At the GGA-PBEsol level, TaMoC2 (space group P-6m2) shows a density of 10.14 g/cm^3, an average nearest-neighbor distance of 2.095 Å, a lattice parameter a of 3.629 Å, a c lattice constant of 4.320 Å and a mean Mo-site bond distance (CN = 5) of 2.121 Å. At the GGA-PBEsol level, CoPd2Ni (space group Cm) shows a density of 10.81 g/cm^3, an average nearest-neighbor distance of 2.527 Å, a lattice parameter a of 8.746 Å, a cell parameter along the b axis of 2.645 Å, a c lattice constant of 4.488 Å and a ∠(a, c) of the conventional cell of 102.0 °. According to GGA-PBEsol, NaPb3 (space group Pm-3m) has a density of 9.382 g/cm^3, an average nearest-neighbor distance of 3.430 Å, a lattice parameter a of 4.850 Å and a mean Na-site bond distance (CN = 12) of 3.430 Å. As measured, it has a = 4.88 Å (fcc). At the GGA-PBE level, CdIn2SnO6 (space group P-6m2) shows a density of 6.407 g/cm^3, an average nearest-neighbor distance of 2.101 Å, a lattice parameter a of 3.603 Å, a c lattice constant of 12.84 Å and a mean Sn-site bond distance (CN = 5) of 2.050 Å. According to PBE+D3(BJ), NbWS3Se (space group P3m1) has a density of 6.727 g/cm^3, an average nearest-neighbor distance of 2.456 Å, a lattice parameter a of 3.249 Å, a c lattice constant of 12.20 Å and a mean W-site bond distance (CN = 6) of 2.428 Å. According to GGA-PBEsol, GeTiCSn (space group P3m1) has a density of 5.740 g/cm^3, an average nearest-neighbor distance of 2.180 Å, a lattice parameter a of 3.376 Å, a c lattice constant of 7.364 Å and a d_avg (Ti site to first-shell neighbours) of 1.958 Å. According to GGA-PBE, rock-salt CdTe (space group Fm-3m) has a density of 6.942 g/cm^3, an average nearest-neighbor distance of 3.062 Å, a lattice parameter a of 6.124 Å and a minimum Cd–neighbor distance d_min of 3.062 Å. In the lab, CdTe (cubic, F-43m) shows a density of 5.8544 g/cm³ (single crystal, 298 K). According to GGA-PBE, rock-salt GaN (space group Fm-3m) (-4.5% biaxial strain in the (001) plane) has a density of 7.427 g/cm^3, an average nearest-neighbor distance of 2.041 Å, a minimum first-shell distance around Ga of 2.041 Å, a longest Ga–neighbour distance in the first coordination sphere of 2.248 Å and an out-of-plane strain ε_⊥ for the (001) orientation of 5.212 %. Experiment gives unstrained GaN (hexagonal, P63mc) a density of 6.1 g/cm³ (293 K). According to GGA-PBE, HfZrTaN3 (space group P21/m) has a density of 11.86 g/cm^3, an average nearest-neighbor distance of 2.225 Å, a lattice parameter a of 5.550 Å, a cell parameter along the b axis of 3.179 Å, a c lattice constant of 7.819 Å and a ∠(a, c) of the conventional cell of 90.27 °. According to GGA-PBE, KScRu2O6 (space group Amm2) has a density of 5.197 g/cm^3, an average nearest-neighbor distance of 2.038 Å, a lattice parameter a of 7.668 Å, a cell parameter along the b axis of 5.537 Å, a c lattice constant of 5.752 Å and a mean Ru-site bond distance (CN = 6) of 1.990 Å. According to PBE+D3(BJ), Sn2SSe3 (space group P3m1) has a density of 5.679 g/cm^3, an average nearest-neighbor distance of 2.683 Å, a lattice parameter a of 3.792 Å, a c lattice constant of 11.89 Å and a mean Sn-site bond distance (CN = 6) of 2.690 Å. According to GGA-PBEsol, IrMoNi2Si4 (space group Pm) has a density of 8.264 g/cm^3, an average nearest-neighbor distance of 2.378 Å, a lattice parameter a of 5.718 Å, a cell parameter along the b axis of 2.870 Å, a c lattice constant of 6.342 Å and a ∠(a, c) of the conventional cell of 90.77 °. At the LDA level, HfZrNi2Si4 (space group Pm) shows a density of 7.620 g/cm^3, an average nearest-neighbor distance of 2.420 Å, a lattice parameter a of 5.113 Å, a cell parameter along the b axis of 3.809 Å, a c lattice constant of 5.588 Å and a ∠(a, c) of the conventional cell of 90.06 °. At the GGA-PBEsol level, AgAlTe2 (space group I-42d) shows a density of 5.415 g/cm^3, an average nearest-neighbor distance of 2.662 Å, a lattice parameter a of 6.283 Å, a c lattice constant of 12.12 Å and a mean Ag-site bond distance (CN = 4) of 2.746 Å. Measurements on it find a = 6.309, c = 11.85 Å (chalcopyrite, 298 K). At the r²SCAN level, HfCoRuSi2 (space group Cmme) shows a density of 9.210 g/cm^3, an average nearest-neighbor distance of 2.395 Å, a lattice parameter a of 5.537 Å, a cell parameter along the b axis of 9.427 Å, a c lattice constant of 5.453 Å and a mean Ru-site bond distance (CN = 4) of 2.326 Å. According to GGA-PBE, Na4SbNbAs4 (space group I222) has a density of 3.467 g/cm^3, an average nearest-neighbor distance of 2.715 Å, a lattice parameter a of 6.759 Å, a cell parameter along the b axis of 7.133 Å, a c lattice constant of 12.05 Å and a mean Nb-site bond distance (CN = 4) of 2.485 Å. At the PBE+D3(BJ) level, ordered HfS0.5SeTe0.5 (space group P3m1) (P3m1 ordering, 10% unlike pairs) shows a density of 7.590 g/cm^3, an average nearest-neighbor distance of 2.655 Å, a lattice parameter a of 3.718 Å and a c lattice constant of 24.66 Å. At the r²SCAN level, Zn2PBr (space group R-3m) shows a density of 5.221 g/cm^3, an average nearest-neighbor distance of 2.577 Å, a lattice parameter a of 3.760 Å, a c lattice constant of 18.84 Å and a mean P-site bond distance (CN = 6) of 2.452 Å. According to PBE+D3(BJ), InB2Sb3 (space group P-6m2) has a density of 6.124 g/cm^3, an average nearest-neighbor distance of 2.335 Å, a lattice parameter a of 3.717 Å, a c lattice constant of 22.74 Å and a d_avg (In site to first-shell neighbours) of 2.265 Å. According to GGA-PBEsol, hcp Ru (space group P63/mmc) has a density of 12.60 g/cm^3, an average nearest-neighbor distance of 2.633 Å, a lattice parameter a of 2.689 Å, a c lattice constant of 4.252 Å and a mean Ru-site bond distance (CN = 12) of 2.661 Å. In experiments on it, the density is 12.1 g/cm³ (hexagonal, 293 K) and a = 2.7, c = 4.27 Å (hcp, 293 K). According to GGA-PBE, NaTl-type LiZn (space group Fd-3m) has a density of 4.085 g/cm^3, an average nearest-neighbor distance of 2.673 Å, a lattice parameter a of 6.172 Å and a mean Zn-site bond distance (CN = 8) of 2.673 Å. Experiment gives LiZn (Fd-3m) a = 6.221 Å (NaTl type (B32)). According to rev-vdW-DF2, ordered Sn0.25Ge0.75Cl2 (space group P-6m2) has a density of 3.009 g/cm^3, an average nearest-neighbor distance of 2.758 Å, a lattice parameter a of 3.782 Å, a c lattice constant of 27.63 Å and a mean Cl-site bond distance (CN = 3) of 2.758 Å. According to r²SCAN, Mo6TlS8 (space group R-3) has a density of 5.871 g/cm^3, an average nearest-neighbor distance of 2.446 Å, a lattice parameter a of 9.312 Å, a c lattice constant of 11.71 Å and a d_avg (S site to first-shell neighbours) of 2.479 Å. At the r²SCAN level, Ag3As (space group Pmm2) shows a density of 9.259 g/cm^3, an average nearest-neighbor distance of 2.873 Å, a lattice parameter a of 2.971 Å, a cell parameter along the b axis of 4.715 Å, a c lattice constant of 5.102 Å and a mean As-site bond distance (CN = 12) of 2.937 Å. At the GGA-PBEsol level, InNbC2 (space group P63mc) (remark: doubtful) shows a density of 6.419 g/cm^3 and a mean In-site bond distance (CN = 4) of 2.211 Å. According to LDA, ZrSi (space group Cmmm) has a density of 5.755 g/cm^3, an average nearest-neighbor distance of 2.725 Å, a lattice parameter a of 3.869 Å, a cell parameter along the b axis of 4.637 Å, a c lattice constant of 3.838 Å and a mean Zr-site bond distance (CN = 12) of 2.918 Å. Measurements on ZrSi (phase not stated) find a density of 5.65 g/cm³ (X-ray). According to GGA-PBE, ordered Mg0.25Zn0.75O (space group P3m1) has a density of 4.785 g/cm^3, an average nearest-neighbor distance of 1.999 Å, a lattice parameter a of 3.292 Å, a c lattice constant of 10.52 Å and a mean Mg-site bond distance (CN = 4) of 1.990 Å. At the GGA-PBEsol level, NiPt3Al6 (space group P3m1) shows a density of 8.736 g/cm^3, an average nearest-neighbor distance of 2.493 Å, a lattice parameter a of 4.156 Å, a c lattice constant of 10.24 Å and a mean Ni-site bond distance (CN = 11) of 2.617 Å. At the GGA-PBEsol level, ordered Cd0.5Mg0.5Te (space group R3m) shows a density of 4.814 g/cm^3, an average nearest-neighbor distance of 2.794 Å, a lattice parameter a of 4.578 Å, a c lattice constant of 22.34 Å and a mean Mg-site bond distance (CN = 4) of 2.788 Å. According to GGA-PBEsol, Ce2TiAlO6 (space group P4/mmm) has a density of 6.717 g/cm^3, an average nearest-neighbor distance of 2.044 Å, a lattice parameter a of 5.396 Å, a c lattice constant of 3.830 Å and a mean Ce-site bond distance (CN = 12) of 2.702 Å. According to GGA-PBE, BiMoN3 (space group P4mm) has a density of 7.771 g/cm^3, an average nearest-neighbor distance of 1.985 Å, a lattice parameter a of 3.872 Å, a c lattice constant of 4.946 Å and a mean Bi-site bond distance (CN = 4) of 2.370 Å. According to GGA-PBEsol, ordered AlP0.6As0.4 (space group R3m) has a density of 2.928 g/cm^3, an average nearest-neighbor distance of 2.386 Å, a lattice parameter a of 3.927 Å, a c lattice constant of 48.10 Å and a mean Al-site bond distance (CN = 4) of 2.405 Å.